1T-NbTe2 in P-3m1, +2.25% uniaxial strain along [11-20]; r2SCAN+D3(BJ); DOS within ~0.2 eV of E_F: 0.644 states/eV per atom; Fermi-surface average of v_F: 4.421 10⁵ m/s; E(ε) − E(0): 3.858 meV atom⁻¹; uniaxial stress (tension positive): 2.076 GPa
BaAs3 in C2/m, No. 12; WC; DOS within ~0.2 eV of E_F: 0.121 states/eV per atom